Computed values

Q: What does DFT (PBEsol) give for PtTe (R3m)?
A: The enthalpy of formation is -0.3 eV per atom.

Q: What does r²SCAN0 give for ordered Cd0.2Hg0.8S (Imm2)?
A: The calculated Eg is 1.4 eV.

Q: What does HSE06 hybrid DFT give for RbSnAlF6 (P1)?
A: The calculated Eg is 5.8 eV.

Q: What does DFT (PBEsol) give for CuSiAsS (R3m) (remark: without LO-TO splitting)?
A: The highest-frequency Γ mode without LO–TO splitting is 545 cm⁻¹.

Q: What does optB88-vdW give for Pt2ZrS2Te4 (P3m1) (at 1 GPa)?
A: The density of electronic states g(E) within roughly 0.2 eV on either side of the Fermi level is 0.482 states/eV per atom.

Task: estimate the r²SCAN+SOC result for Pd2AuSn (Fm-3m).
Answer: calculated Eg 0.0 eV

Task: estimate the HISS result for NaAlO2 (I-42d) (remark: without LO-TO splitting).
Answer: highest-frequency Γ mode without LO–TO splitting 831 cm⁻¹

Q: What does DFT-LDA give for MoSTe (P-6m2) (remark: without LO-TO splitting)?
A: The highest-frequency Γ mode without LO–TO splitting is 439 cm⁻¹.

Q: What does DFT-LDA give for TlAuBa2O4 (P4/mmm)?
A: The calculated Eg is 0.0 eV.

Task: estimate the r2SCAN meta-GGA result for Li4Cs2Br5Cl (I-42m) (shear strain of +2.4% between the [100] and [001] directions).
Answer: average nearest-neighbor distance 2.670 angstrom, minimum first-shell coordination distance d_min of Cl 2.390 angstrom and longest center-to-vertex distance in the Cl coordination polyhedron 2.401 angstrom

Task: estimate the BEEF-vdW result for Al2TaC3 (P-3m1).
Answer: density of electronic states g(E) within roughly 0.2 eV on either side of the Fermi level 0.307 states/eV per atom

Task: estimate the AM05 result for Mg3TeS2 (Cmc21).
Answer: average electron effective mass 0.21 mₑ

Q: What does vdW-DF3-opt1 give for LaAuZn2Ga (I4mm) (remark: doubtful: it includes the strain energy of another functional's geometry)?
A: The enthalpy of formation is -0.6 eV per atom.

Task: estimate the SCAN result for CoPtSi (F-43m) (at the lattice parameters of PtPdSi).
Answer: density of electronic states g(E) within roughly 0.2 eV on either side of the Fermi level 0.655 states/eV per atom, average Fermi velocity 5.263 10⁵ m/s, spin polarization P close to the Fermi level -32.18 % and largest local magnetic moment (spin contribution) 1.228 μ_B

Task: estimate the r²SCAN0 result for Cd2Mg2CsP3 (R-3m).
Answer: calculated min. direct gap 2.332 eV

Task: estimate the Hartree-Fock result for PtSn3S7Te (R3m).
Answer: volume per atom 25 A^3/atom

Q: What does PET-MAD-S 1.6 (machine-learned potential) give for GaAl3As2P2 (P3m1) (remark: without LO-TO splitting)?
A: The highest-frequency Γ mode without LO–TO splitting is 445 cm⁻¹.

Task: estimate the HSE06 hybrid DFT result for Rb3SeF (Pm-3m).
Answer: calculated min. direct gap 2.863 eV

Task: estimate the DFT (PBEsol) result for PtPbSbO6 (P312).
Answer: enthalpy of formation -1.1 eV per atom

Q: What does HSE06 hybrid DFT give for Ca3SeC3 (P-6m2)?
A: The volume per atom is 19 A^3/atom.

When ZnO (wurtzite, P63mc) is measured, the band gap is 3.2 eV.
Task: estimate the DFT (PBEsol) result for ZnO (R3m).
Answer: calculated Eg 0.7 eV

Q: What does DFT (PBEsol) give for BaLiAs (P63/mmc)?
A: The enthalpy of formation is -1.0 eV per atom.

Task: estimate the PET-OMat-S (machine-learned potential) result for Zr2LuN3 (P-3m1).
Answer: enthalpy of formation -1.9 eV per atom

In the lab, GaAgTe2 (I-42d) shows a formation enthalpy of -140.2 kJ/mol.
Q: What does PET-OMAD-S+D3(BJ) (machine-learned potential) give for chalcopyrite GaAgTe2?
A: The enthalpy of formation is -0.1 eV per atom.